Computed values

Compound & Space group & Case & Method & Remark & Result \\
\hline
Br$_{2}$CdO$_{2}$PbSr & Cm & temperature: 300 K & DFT-r2SCAN & - & phonon thermal conductivity in the a direction inside one 100 nm grain 1.2 W m⁻¹ K⁻¹; phonon thermal conductivity in the b direction inside one 100 nm grain 1.5 W m⁻¹ K⁻¹; κ$_{L}$ ∥ c (within one 100 nm grain) 0.79 W m⁻¹ K⁻¹ \\
BaSnV2O8 & C2/m & electrons & r²SCAN + SOC & - & thermopower at 300 K for a doping level of 1e+18 cm⁻³ -721 μV/K; thermopower at 300 K for a doping level of 1e+19 cm⁻³ -523 μV/K; thermopower at 300 K for a doping level of 1e+20 cm⁻³ -325 μV/K; thermopower at 300 K for a doping level of 1e+21 cm⁻³ -131 μV/K \\
Cu$_{3}$SeTe$_{3}$V & R3m & - & DFT-r2SCAN & - & stiffness coefficient c$_{11}$ 68.4 GPa; stiffness coefficient c$_{12}$ 23.0 GPa; stiffness coefficient c$_{13}$ 19.8 GPa; stiffness coefficient c$_{33}$ 59.1 GPa; stiffness coefficient c$_{44}$ 20.6 GPa; stiffness coefficient c$_{14}$ 0.6 GPa \\
La(SO4)Cl & P21/c & - & DFT-r2SCAN & - & centre of the most intense infrared absorption band 1141 cm-1; intensity of the strongest infrared line 1025 km/mol; total IR intensity 5036 km/mol; highest LO frequency of the IR-active modes 1273 cm-1 \\
KCaBr3 & Pnma & - & r²SCAN+rVV10 & - & Ca–Br nearest-neighbor distance 2.86 Å; K–Br nearest-neighbor distance 3.24 Å \\
Er$_{2}$O$_{7}$Ti$_{2}$ pyrochlore & - & - & DFT-r2SCAN & - & E$_{f}$ -3.68 eV/atom \\
INbO$_{2}$ & Pnma & temperature: 300 K & r²SCAN+rVV10 & - & third-order force as a percentage of the second-order force for classical thermal displacements 14; four-phonon share of heat-carrying phonon scattering in per cent 7; percentage of κ$_{lat}$ carried by phonon coherences 2 \\
SrMg2F6 & P-31m & at 300 K & DFT-r2SCAN & - & phonon thermal conductivity in the a direction inside one 100 nm grain 4.5 W m⁻¹ K⁻¹; phonon thermal conductivity in the b direction inside one 100 nm grain 4.5 W m⁻¹ K⁻¹; κ$_{L}$ ∥ c (within one 100 nm grain) 3.3 W m⁻¹ K⁻¹ \\
YAgS2 & P3m1 & electrons & HSE06 + SOC & - & maximum PF/τ at 300 K 22 ×10¹⁰ W/(m K² s); maximum PF/τ at 600 K 64 ×10¹⁰ W/(m K² s); maximum PF/τ at 900 K 100 ×10¹⁰ W/(m K² s) \\
O$_{7}$Ti$_{2}$V$_{2}$ & C2/m & - & r²SCAN+U and HSE06 & has imaginary modes & clamped-ion dielectric permittivity ε(∞) 4.61; optical refractive index 2.15; refractive index anisotropy (Δn) 0.091; electronic zero-frequency reflectivity R(0) 0.133; optical polarizability 17.4 Å³ per formula unit; highest LO frequency of the IR-active modes 1047 cm-1 \\
CuErS$_{2}$ & Pnma & - & DFT-r2SCAN & - & S rms displacement from equilibrium along a, ⟨u_a²⟩^(1/2), at 298 K 0.092 Å; RMS atomic displacement (S, b axis, 298 K) 0.088 Å; square root of the c-axis mean-square displacement (MSD) of S at 298 K 0.092 Å \\
Ca$_{2}$O$_{10}$Si$_{2}$TiZr & P-1 & electron transport & HSE06 + SOC & The electrons are so heavy that they may hop rather than move in bands, which the calculation assumes & thermopower at 900 K for a doping level of 1e+18 cm⁻³ -806 μV/K; thermopower at 900 K for a doping level of 1e+19 cm⁻³ -608 μV/K; thermopower at 900 K for a doping level of 1e+20 cm⁻³ -409 μV/K; thermopower at 900 K for a doping level of 1e+21 cm⁻³ -209 μV/K \\